Computed values

Within harmonic transition-state theory on r2SCAN+rVV10//rev-vdW-DF2, SiH2CH2CHCH2* → SiHCH2CHCH2* + H* on Co/Si-terminated CoSi(100) (remark: the same calculation in rev-vdW-DF2 missed its lab check on barriers; the slab's lower magnetic state isn't used) is found to have a log₁₀ of the forward rate constant kf (s⁻¹) at 200 °C of 10.4, a log₁₀ of the forward rate constant kf (s⁻¹) at 300 °C of 11.0 and a log₁₀ of the forward rate constant kf (s⁻¹) at 400 °C of 11.4.
Within optB88-vdW//r2SCAN+rVV10, the reaction Si-H* + Hf(NMe2)4 → Si-NMe2* + HfH(NMe2)3 (Hf(NMe2)4 = tetrakis(dimethylamido)hafnium) on 4H-SiC(0001), with one H on each top Si atom (0.98 nm² cell) (remark: r2SCAN+rVV10 missed its lab check on barriers; on the hexagonally stacked one of this polytype's two terraces) is found to have an energy barrier with respect to the adsorbed state of 2.10 eV and a transition-state energy relative to the separated reactants of 1.27 eV.
Within DFT-r2SCAN, an aluminum–carbon defect pair (Al_Si–C_O) in low quartz (silicon(IV) oxide) (C1 geometry, q = +3) (remark: the structure may be metastable in r2SCAN) is found to have a C-O bond distance at the defect site of 1.116 Å and a total magnetic moment (spin contribution) of 0 μ_B.
Hf0.5Zr0.5O2:Ca (Pca2₁, 3.12% cation-site substitution, 1.56% of O sites vacant for charge balance) (0 GPa, one Zr16Hf15CaO63 quasirandom supercell, spatially uniform +P to −P switching, cross-plane oxygen motion through Pbcm) was studied in DFT (LDA) (remark: the same calculation in r2SCAN+rVV10 missed its lab check; real films switch at far lower fields), where its intrinsic Ec from the steepest slope of the path (forward) equals 17.4 MV/cm and its intrinsic coercive field from the maximum slope of the switching path, backward equals 17.5 MV/cm.
the elementary step Co(CH3CH(CH3)NCHCNCH(CH3)CH3)_ad → Co_ad + CH3CH(CH3)NCHCNCH(CH3)CH3_ad on silicon-terminated CoSi2(111) was studied in RPBE//rev-vdW-DF2 (remark: this method puts whole depositions too far uphill), where its reaction energy with each species adsorbed separately equals 0.13 eV.
Within DLPNO-CCSD(T)/CBS//B3LYP-D4 plus ωB97M-V/SMD solvation, the aqueous reaction Si(OH)2F-NHSiH3 + F⁻ (Si–N cleavage, SiN_x cluster model) (3 added explicit waters, c(etchant) = 1 mol/L, along the associative path) (remark: this method missed its lab check) is found to have a free energy of the product complex with respect to the isolated reactants at 25 °C of -22.8 kJ/mol.
hydrogen interstitial near the interface between orthorhombic Hf0.5Zr0.5O2(100) and amorphous SiO2 (4.1 Å into the orthorhombic Hf0.5Zr0.5O2 from interface 2, bonded to 1 O at charge +1, bonded to 1 Hf + 2 Zr at charge -1) was studied in DFT-HSE06 (remark: one site in one model; one charge is only metastable; the H stays a proton, with its electrons on the stack's own atoms; its depth differs with its charge; this method missed its lab check), where its CTL (+1/0) relative to the o-Hf0.5Zr0.5O2 VBM equals 5.82 eV, its transition level below conduction band of orthorhombic Hf0.5Zr0.5O2 (+1/0) equals -0.26 eV, its ε(+1/0) − E_VBM, a-SiO2 equals 6.22 eV and its (+1/0) charge transition level below the CBM of amorphous SiO2 equals 1.26 eV.
Within r2SCAN+rVV10, a C atom (bonded to 3 H and C; C-C 1.52 Å) of intact adsorbed SiH3(NiPr2) on bare a-InGaZnO4 surface (θ = 0.86 nm⁻²) (remark: one small patch, and a learned potential made the glass; partly dissociated, with a bond stretched by over 18%; at best metastable, as a reacted form is lower; a bond of the surface opens) is found to have a shortest C-H bond distance of 1.09 Å, a length of the longest carbon–hydrogen bond of 1.10 Å and a height above the topmost non-hydrogen atom of the adsorbate-free surface of 1.4 Å.